Computed values

According to r²SCAN with semicore states, an O atom (bonded to 1 In and 2 Ga at 1.86 to 2.21 Å) in amorphous InGaZnO₄ (no defects, quench #8) (remark: such values missed their lab check; a learned potential made the glass) has an oxygen-17 quadrupolar coupling C_Q of -3.55 MHz.
At the r²SCAN level, an O atom (bonded to 1 In and 2 Ga; 2.81 Å from the defect) at interstitial H (charge -1; as a hydroxyl; nearest metals Ga at 2.5 Å, Ga at 2.6 Å, Zn at 2.6 Å, In at 2.8 Å and Ga at 2.8 Å) in amorphous In-Ga-Zn-O (In:Ga:Zn = 1:2:1) (remark: such values missed their lab check; a learned potential made the glass; it may ionize in a larger cell; metals trap two of the electrons, and in HSE06 such forms are almost never as stable as charge +1) shows an oxygen-17 quadrupolar coupling C_Q of 5.34 MHz and an asymmetry η_Q of the quadrupole coupling tensor of 0.53.
According to HSE06 on r²SCAN geometries, an O atom (bonded to 2 Ga and 1 Zn at 1.82 to 2.11 Å) in amorphous In-Ga-Zn-O (In:Ga:Zn = 1:3:2) (no defects, quench #2) (remark: such values missed their lab check; a learned potential made the glass) has an oxygen-17 quadrupolar coupling C_Q of 6.11 MHz.
According to LAK on r²SCAN geometries, an O atom (bonded to 2 In and 1 Zn; to 2 In and 2 Zn without the defect; 3.88 Å from the defect) at interstitial H (charge -1; as a hydroxyl; nearest metals Ga at 2.4 Å, Zn at 2.5 Å, Zn at 2.5 Å, In at 2.5 Å and Zn at 2.6 Å) in amorphous In-Ga-Zn-O (In:Ga:Zn = 2:1:3) (remark: such values missed their lab check; a learned potential made the glass; it may ionize in a larger cell; metals trap two of the electrons, and in HSE06 such forms are almost never as stable as charge +1; includes a lasting rearrangement of the glass; the sign means little, as η is near 1) has an oxygen-17 quadrupolar coupling C_Q of 3.06 MHz.